First-principles data

hexagonal LuIrAl [P-62m]
functional: TM
average DOS within approximately ±0.2 eV of the Fermi level: 0.596 states/eV per atom

tetragonal MnNi$_{6}$Cu [P4/mmm]
functional: DFT-LDA
average DOS within approximately ±0.2 eV of the Fermi level: 1.465 states/eV per atom
electron spin polarization in an energy window around E$_{F}$: -16.37 %
highest spin magnetic moment among all atomic sites: 2.868 Bohr magnetons

monoclinic VSTe [P2/m]
functional: r2SCAN+rVV10
average DOS within approximately ±0.2 eV of the Fermi level: 0.405 states/eV per atom
electron spin polarization in an energy window around E$_{F}$: 77.89 %
Hill shear modulus: 17.39 GPa
Young's modulus (Voigt–Reuss–Hill average): 44.25 GPa
highest spin magnetic moment among all atomic sites: 1.429 Bohr magnetons
Poisson's ratio (Voigt–Reuss–Hill average): 0.273

monoclinic Ca$_{4}$AgPd$_{3}$Zn$_{2}$ [C2]
functional: r2SCAN meta-GGA
average DOS within approximately ±0.2 eV of the Fermi level: 0.430 states/eV per atom
Hill shear modulus: 25.89 GPa
Young's modulus (Voigt–Reuss–Hill average): 68.31 GPa
Poisson's ratio (Voigt–Reuss–Hill average): 0.319
polycrystalline P-wave velocity: 4.220 km s⁻¹
transverse sound velocity v$_{t}$ of the polycrystalline aggregate: 2.175 km s⁻¹

B4N3As [Amm2]
functional: WC
average DOS within approximately ±0.2 eV of the Fermi level: 0.021 states/eV per atom

FeRhNi2 [P4/mmm]
functional: TPSS
average DOS within approximately ±0.2 eV of the Fermi level: 0.713 states/eV per atom
mean Fermi velocity ⟨v$_{F}$⟩: 3.526 10⁵ m/s
electron spin polarization in an energy window around E$_{F}$: -12.39 %
highest spin magnetic moment among all atomic sites: 2.956 Bohr magnetons

TiMo2S2Se4 [P3m1]
functional: HSE06+D3(BJ)
average DOS within approximately ±0.2 eV of the Fermi level: 0.139 states/eV per atom

tetragonal TiSiP [P4/nmm], +1.5% strain along the [110] axis, no transverse cell relaxation
functional: r2SCAN meta-GGA
average DOS within approximately ±0.2 eV of the Fermi level: 0.339 states/eV per atom
E$_{strain}$: 3.261 meV atom⁻¹
uniaxial tensile stress (negative in compression): 4.782 GPa

monoclinic NiPtBi$_{3}$ [P2$_{1}$/m], +1.5% strain along the [001] axis, no transverse cell relaxation
functional: HSE12s
average DOS within approximately ±0.2 eV of the Fermi level: 0.412 states/eV per atom

L12 Ni3Sn [Pm-3m]
functional: DFT (PBEsol)
remark: doubtful: the average over energy may be far from the value at the Fermi level itself, and can even change the other way
average DOS within approximately ±0.2 eV of the Fermi level: 0.700 states/eV per atom

Ta2W3C2N3 [Amm2], -4.5% biaxial strain in the (010) plane, other dimensions held
functional: DFT (PBEsol)
average DOS within approximately ±0.2 eV of the Fermi level: 0.169 states/eV per atom
E$_{strain}$: 149.3 meV atom⁻¹
average in-plane stress (tensile positive): -56.08 GPa

orthorhombic CoRh [Pnma]
functional: r2SCAN meta-GGA
average DOS within approximately ±0.2 eV of the Fermi level: 0.748 states/eV per atom
electron spin polarization in an energy window around E$_{F}$: -57.07 %
highest spin magnetic moment among all atomic sites: 2.131 Bohr magnetons